## β-Zr$_{2}$N$_{2}$S
r2SCAN shifted to the HSE06 gap results
static index of refraction (electronic only): 2.82
electronic part of the relative permittivity (ε$_{el}$): 7.93
real part of the complex refractive index at 589 nm: 2.98
long-wavelength birefringence: 0.012
birefringence at a wavelength of 589 nm: 0.024
direct absorption edge (α = 1 μm⁻¹): 3.32 eV

## CdAlSbPo (R3m, no. 160)
r2SCAN+rVV10 shifted to the HSE06 gap results
static index of refraction (electronic only): 3.22
electronic part of the relative permittivity (ε$_{el}$): 10.4
real part of the complex refractive index at 589 nm: 3.86
long-wavelength birefringence: 0.106
birefringence at a wavelength of 589 nm: 0.197
direct absorption edge (α = 1 μm⁻¹): 1.02 eV

## RbFeInF$_{6}$ (C2, no. 5)
r2SCAN+U shifted to the HSE06 gap results
static index of refraction (electronic only): 1.43
electronic part of the relative permittivity (ε$_{el}$): 2.04
real part of the complex refractive index at 589 nm: 1.44
long-wavelength birefringence: 0.016
birefringence at a wavelength of 589 nm: 0.018
Abbe number (ν$_{d}$): 62

## BiAuO$_{3}$ (Pbcm, no. 57)
r2SCAN shifted to the HSE06 gap results
static index of refraction (electronic only): 2.53
electronic part of the relative permittivity (ε$_{el}$): 6.42
real part of the complex refractive index at 589 nm: 2.73
long-wavelength birefringence: 0.318
birefringence at a wavelength of 589 nm: 0.452
direct absorption edge (α = 1 μm⁻¹): 2.26 eV

## Ca3Sb2 (Pnma)
r2SCAN+rVV10 shifted to the HSE06 gap results
static index of refraction (electronic only): 3.01
electronic part of the relative permittivity (ε$_{el}$): 9.08
real part of the complex refractive index at 589 nm: 3.94
long-wavelength birefringence: 0.054
birefringence at a wavelength of 589 nm: 0.510
direct absorption edge (α = 1 μm⁻¹): 1.72 eV

## C$_{10}$H$_{7}$Br$_{3}$N$_{2}$O (P$\bar{1}$, no. 2)
r2SCAN+rVV10 shifted to the HSE06 gap results
static index of refraction (electronic only): 1.96
electronic part of the relative permittivity (ε$_{el}$): 3.82
real part of the complex refractive index at 589 nm: 2.07
long-wavelength birefringence: 0.466
birefringence at a wavelength of 589 nm: 0.597
Abbe number (ν$_{d}$): 9.3

## Na$_{3}$Sc$_{2}$AlSe$_{6}$ (C2/m, no. 12)
r2SCAN shifted to the HSE06 gap results
static index of refraction (electronic only): 2.48
electronic part of the relative permittivity (ε$_{el}$): 6.14
real part of the complex refractive index at 589 nm: 2.70
long-wavelength birefringence: 0.202
birefringence at a wavelength of 589 nm: 0.324
direct absorption edge (α = 1 μm⁻¹): 2.68 eV

## CsGaBr$_{3}$ (P2$_{1}$/c, no. 14)
r2SCAN+rVV10 shifted to the HSE06 gap results
static index of refraction (electronic only): 1.81
electronic part of the relative permittivity (ε$_{el}$): 3.26
real part of the complex refractive index at 589 nm: 1.85
long-wavelength birefringence: 0.028
birefringence at a wavelength of 589 nm: 0.023
Abbe number (ν$_{d}$): 24

## Rb$_{2}$KSbS$_{4}$ (I$\bar{4}$2m, no. 121)
r2SCAN+rVV10 shifted to the HSE06 gap results
static index of refraction (electronic only): 1.99
electronic part of the relative permittivity (ε$_{el}$): 3.97
real part of the complex refractive index at 589 nm: 2.08
long-wavelength birefringence: 0.007
birefringence at a wavelength of 589 nm: 0.007
Abbe number (ν$_{d}$): 16

## C$_{11}$H$_{10}$N$_{2}$O$_{6}$ (P$\bar{1}$, no. 2)
r2SCAN+rVV10 shifted to the HSE06 gap results
static index of refraction (electronic only): 1.76
electronic part of the relative permittivity (ε$_{el}$): 3.11
real part of the complex refractive index at 589 nm: 1.82
long-wavelength birefringence: 0.212
birefringence at a wavelength of 589 nm: 0.264
Abbe number (ν$_{d}$): 16

## CsP2IO8 (C2/m)
r2SCAN shifted to the HSE06 gap results
static index of refraction (electronic only): 1.88
electronic part of the relative permittivity (ε$_{el}$): 3.53
real part of the complex refractive index at 589 nm: 1.95
long-wavelength birefringence: 0.091
birefringence at a wavelength of 589 nm: 0.114
Abbe number (ν$_{d}$): 16

## KCr$_{2}$Cl$_{6}$ (P$\bar{3}$1m, no. 162)
r2SCAN+U+rVV10 shifted to the HSE06 gap results
static index of refraction (electronic only): 2.45
electronic part of the relative permittivity (ε$_{el}$): 6.00
real part of the complex refractive index at 589 nm: 1.83
long-wavelength birefringence: 1.536
birefringence at a wavelength of 589 nm: 0.255
direct absorption edge (α = 1 μm⁻¹): 0.59 eV

## ordered Sr$_{0.5}$Ca$_{0.5}$TiN$_{2}$ (P4mm, no. 99)
r2SCAN shifted to the HSE06 gap results
static index of refraction (electronic only): 2.60
electronic part of the relative permittivity (ε$_{el}$): 6.76
real part of the complex refractive index at 589 nm: 2.93
long-wavelength birefringence: 0.075
birefringence at a wavelength of 589 nm: 0.177
direct absorption edge (α = 1 μm⁻¹): 1.94 eV

## NaInBr2 (Fd-3m)
r2SCAN+rVV10 shifted to the HSE06 gap results
static index of refraction (electronic only): 2.05
electronic part of the relative permittivity (ε$_{el}$): 4.21
real part of the complex refractive index at 589 nm: 2.16
Abbe number (ν$_{d}$): 13
direct absorption edge (α = 1 μm⁻¹): 3.58 eV
calculated E$_{onset}$ − E$_{g}$: 0.66 eV

## TlSrO2Cl (P21/m)
r2SCAN shifted to the HSE06 gap results
static index of refraction (electronic only): 1.80
electronic part of the relative permittivity (ε$_{el}$): 3.26
real part of the complex refractive index at 589 nm: 1.85
long-wavelength birefringence: 0.190
birefringence at a wavelength of 589 nm: 0.213
Abbe number (ν$_{d}$): 23

## SrSn$_{3}$Cl$_{8}$ (Pm$\bar{3}$m, no. 221)
r2SCAN+rVV10 shifted to the HSE06 gap results
static index of refraction (electronic only): 2.10
electronic part of the relative permittivity (ε$_{el}$): 4.39
real part of the complex refractive index at 589 nm: 2.18
Abbe number (ν$_{d}$): 19
direct absorption edge (α = 1 μm⁻¹): 4.33 eV
calculated E$_{onset}$ − E$_{g}$: 0.86 eV

## Rb$_{2}$HPO$_{4}$·2H$_{2}$O (P2$_{1}$/c, no. 14)
r2SCAN shifted to the HSE06 gap results
static index of refraction (electronic only): 1.51
electronic part of the relative permittivity (ε$_{el}$): 2.28
real part of the complex refractive index at 589 nm: 1.52
long-wavelength birefringence: 0.019
birefringence at a wavelength of 589 nm: 0.019
Abbe number (ν$_{d}$): 82

## Sr3Ca3As4P2 (P-62m)
r2SCAN+rVV10 shifted to the HSE06 gap results
static index of refraction (electronic only): 2.73
electronic part of the relative permittivity (ε$_{el}$): 7.43
real part of the complex refractive index at 589 nm: 3.21
long-wavelength birefringence: 0.620
birefringence at a wavelength of 589 nm: 1.065
direct absorption edge (α = 1 μm⁻¹): 1.95 eV

## Rb2RhCl2F4 (I4/mmm)
r2SCAN shifted to the HSE06 gap results
static index of refraction (electronic only): 1.71
electronic part of the relative permittivity (ε$_{el}$): 2.92
real part of the complex refractive index at 589 nm: 1.76
long-wavelength birefringence: 0.171
birefringence at a wavelength of 589 nm: 0.190
direct absorption edge (α = 1 μm⁻¹): 2.28 eV

## YAuTe2 (Cm)
r2SCAN+rVV10 shifted to the HSE06 gap results
static index of refraction (electronic only): 3.29
electronic part of the relative permittivity (ε$_{el}$): 10.8
real part of the complex refractive index at 589 nm: 3.77
long-wavelength birefringence: 0.184
birefringence at a wavelength of 589 nm: 0.492
direct absorption edge (α = 1 μm⁻¹): 0.90 eV

## NaLiSi2O5·2H2O (C2/c)
r2SCAN shifted to the HSE06 gap results
static index of refraction (electronic only): 1.51
electronic part of the relative permittivity (ε$_{el}$): 2.28
real part of the complex refractive index at 589 nm: 1.52
long-wavelength birefringence: 0.022
birefringence at a wavelength of 589 nm: 0.022
Abbe number (ν$_{d}$): 80
measured: refractive index 1.516 (silinaite, at 589 nm, middle principal value)

## KTmSiS$_{4}$ (P2$_{1}$, no. 4)
r2SCAN shifted to the HSE06 gap results
static index of refraction (electronic only): 2.13
electronic part of the relative permittivity (ε$_{el}$): 4.52
real part of the complex refractive index at 589 nm: 2.20
long-wavelength birefringence: 0.087
birefringence at a wavelength of 589 nm: 0.103
Abbe number (ν$_{d}$): 22

## CsNaHfS$_{3}$ (Cmcm, no. 63)
r2SCAN+rVV10 shifted to the HSE06 gap results
static index of refraction (electronic only): 2.11
electronic part of the relative permittivity (ε$_{el}$): 4.44
real part of the complex refractive index at 589 nm: 2.21
long-wavelength birefringence: 0.117
birefringence at a wavelength of 589 nm: 0.165
Abbe number (ν$_{d}$): 13

## Bi2P4O13 (C2/c)
r2SCAN shifted to the HSE06 gap results
static index of refraction (electronic only): 1.74
electronic part of the relative permittivity (ε$_{el}$): 3.04
real part of the complex refractive index at 589 nm: 1.77
long-wavelength birefringence: 0.043
birefringence at a wavelength of 589 nm: 0.046
Abbe number (ν$_{d}$): 47

## GeF3 (P42/mcm)
r2SCAN shifted to the HSE06 gap results
static index of refraction (electronic only): 1.67
electronic part of the relative permittivity (ε$_{el}$): 2.78
real part of the complex refractive index at 589 nm: 1.69
long-wavelength birefringence: 0.009
birefringence at a wavelength of 589 nm: 0.008
Abbe number (ν$_{d}$): 38

## BaZnSiO$_{4}$ (Cm, no. 8)
r2SCAN shifted to the HSE06 gap results
static index of refraction (electronic only): 1.68
electronic part of the relative permittivity (ε$_{el}$): 2.83
real part of the complex refractive index at 589 nm: 1.70
long-wavelength birefringence: 0.020
birefringence at a wavelength of 589 nm: 0.021
Abbe number (ν$_{d}$): 53

## SrMnSbF (P4/nmm, no. 129)
r2SCAN shifted to the HSE06 gap results
static index of refraction (electronic only): 2.78
electronic part of the relative permittivity (ε$_{el}$): 7.72
real part of the complex refractive index at 589 nm: 3.16
long-wavelength birefringence: 0.289
birefringence at a wavelength of 589 nm: 0.253
direct absorption edge (α = 1 μm⁻¹): 1.56 eV

## C$_{4}$H$_{10}$ClN (Pnma, no. 62)
r2SCAN+rVV10 shifted to the HSE06 gap results
static index of refraction (electronic only): 1.59
electronic part of the relative permittivity (ε$_{el}$): 2.53
real part of the complex refractive index at 589 nm: 1.61
long-wavelength birefringence: 0.023
birefringence at a wavelength of 589 nm: 0.024
Abbe number (ν$_{d}$): 61

## FrRbS$_{2}$ (Imm2, no. 44)
r2SCAN+rVV10 shifted to the HSE06 gap results
static index of refraction (electronic only): 1.80
electronic part of the relative permittivity (ε$_{el}$): 3.23
real part of the complex refractive index at 589 nm: 1.85
long-wavelength birefringence: 0.192
birefringence at a wavelength of 589 nm: 0.211
direct absorption edge (α = 1 μm⁻¹): 2.91 eV

## Cs$_{3}$Ho$_{3}$PuS$_{8}$ (R$\bar{3}$m, no. 166)
r2SCAN+rVV10 shifted to the HSE06 gap results
static index of refraction (electronic only): 2.15
electronic part of the relative permittivity (ε$_{el}$): 4.64
real part of the complex refractive index at 589 nm: 2.37
long-wavelength birefringence: 0.161
birefringence at a wavelength of 589 nm: 0.358
direct absorption edge (α = 1 μm⁻¹): 2.14 eV

## CsNa2BiBr6 (R3)
r2SCAN shifted to the HSE06 gap+SOC results
static index of refraction (electronic only): 1.95
electronic part of the relative permittivity (ε$_{el}$): 3.79
real part of the complex refractive index at 589 nm: 2.06
long-wavelength birefringence: 0.001
birefringence at a wavelength of 589 nm: 0.001
Abbe number (ν$_{d}$): 9.6

## Cs$_{2}$KI$_{3}$ (P$\bar{3}$m1, no. 164)
r2SCAN+rVV10 shifted to the HSE06 gap results
static index of refraction (electronic only): 1.71
electronic part of the relative permittivity (ε$_{el}$): 2.92
real part of the complex refractive index at 589 nm: 1.75
long-wavelength birefringence: 0.005
birefringence at a wavelength of 589 nm: 0.006
Abbe number (ν$_{d}$): 27